Simulation summary

ωB97M-V/SMD//B3LYP-D4 gives the first intermediate in the aqueous cleavage of the Si-As bond of Si(OH)3-AsH2 (a cluster model of arsenic-doped silicon) by HF2⁻ (3 further explicit waters, etchant at 1 mol/L, associative path; at this point: adduct) a bond order (Wiberg) of the Si–As linkage to the departing fragment of 0.84, a partial charge on the central Si from IAO population analysis of 1.64 e, a q_IAO(leaving As) of -0.19 e and a Wiberg bond index (WBI) for the new Si-F bond of 0.45.
ωB97M-V/SMD//B3LYP-D4 predicts that the second intermediate in the aqueous oxidation of the Si-As bond of Si(OH)3-AsH2 (a cluster model of arsenic-doped silicon) by H2O2 (3 further explicit waters, etchant at 1 mol/L, multistep oxidation; at this point: adduct) has a bond order (Wiberg) of the Si–As linkage to the departing fragment of 0.85, a partial charge on the central Si from IAO population analysis of 1.58 e and a q_IAO(leaving As) of -0.16 e.
ωB97M-V/SMD//B3LYP-D4 predicts that the first transition state in the aqueous cleavage of the Si-As bond of SiH2(OH)-AsH2 (a cluster model of arsenic-doped silicon) by OH⁻ (3 further explicit waters, etchant at 1 mol/L, associative path; at this point: Si-O forms and H transfer) has a bond order (Wiberg) of the Si–As linkage to the departing fragment of 0.95, a partial charge on the central Si from IAO population analysis of 0.97 e, a q_IAO(leaving As) of -0.11 e and a Wiberg bond index of the forming Si–O bond of 0.10.